Q: What does DFT (PBE) give for SiCO4 (C2221)?
A: The formation energy is -1.80 eV per atom.